Crystal & Symmetry & Case & Theory & Remark & Result \\
\hline
K2SnI6 (potassium tin iodide) & P2_1/c & - & PBEsol+D3(BJ) & doubtful: it includes the strain energy of another functional's geometry & heat of formation -1.2 eV per atom \\
HfTaSi2C4 & P3m1 & - & HSE & - & DOS near EF (about ±0.2 eV) 0.335 states/eV per atom \\
Mn-Fe-Ga compound MnFeGa & I4mm & - & GGA-PBEsol & - & unit cell dimension a 2.596 Å; unit-cell parameter c 10.04 Å; mass per unit volume 8.857 g/cm³; average distance from each atom to its closest neighbor 2.406 Å; shortest nearest-neighbor distance 2.337 Å \\
As1 In4 P3 & P-4m2 & neutral arsenic vacancy, 32-atom cell & HSE & - & calculated largest energy gap near the Fermi level 0.924 eV; calculated E_LUMO − E_HOMO 0.000 eV \\
Cd1 Hg4 S1 Te6 Zn2 & Cm & - & PET-MAD-S 1.6 (machine-learned potential) & - & compression modulus 43 GPa \\
Zr-Mo-Ag compound Zr6MoAg & C2/m & - & PET-OMat-S (machine-learned potential) & - & lowest zone-centre optic mode frequency (negative when imaginary) 100.7 1/cm \\
Al5 As3 Sb2 & Cm & (010) facet, 8.3 Å film & r²SCAN & - & electron affinity χ 4.1 eV \\
Zr2CoGe (zirconium cobalt germanide) & P2_1/m & (001) facet, 13.7 Å film & GGA-PBEsol & - & surface formation energy 1.9 J/m2 \\
W-Pt-Pd compound W2PtPd3 & Pmm2 & - & PET-MAD-S 1.6 (machine-learned potential) & - & lowest zone-centre optic mode frequency (negative when imaginary) 65.98 1/cm \\
Cl2 P1 Rh1 & - & tellurium-for-phosphorus substitution in a sheet, 1 in 9 & GGA-PBEsol & doubtful: the cell isn't fully relaxed & electron affinity χ 5.5 eV \\
Ba3Cr2S6 (barium chromium sulfide) & R-3c & strontium-for-barium substitution, 1 in 12 & r²SCAN & not the ground state & unit cell dimension a 11.86 Å; unit-cell parameter c 12.88 Å; average nearest-neighbor distance at the 8-coordinate dopant site 3.162 Å; ΔV/V (per-atom volumes) -0.756 % \\
Pd2Ag7 & P-31m & (0001) surface, 20.8 Å film & r2SCAN+SOC & - & calculated bandgap 0.0 eV \\
Sc4Ni6Sn3Ge & Pm & - & BEEF-vdW & - & DOS near EF (about ±0.4 eV) 0.683 states/eV per atom; enthalpy of mixing ΔH_mix from the R3m end members Sc2Ni3Sn2 and Sc2Ni3Ge2 8.071 meV per atom \\
Ba3 C3 N3 Rh1 & P6_3/m & (0001) facet, 5.7 Å film & r²SCAN & - & surface formation energy 0.6 J/m2 \\
Pd2Ge (palladium germanide) & I4/mmm & - & r²SCAN & - & atomic volume 16 Å3/atom \\
La-Sc-Ir-Ga compound La2ScIr4Ga3 & C222 & strontium-for-lanthanum substitution, 1 in 6 & r²SCAN & - & DOS near EF (about ±0.4 eV) 0.503 states/eV per atom \\